First-principles data

With mBJ, we obtain for Tl$_3$SO$_4$F (#215) an average electron effective mass of 0.38 mₑ.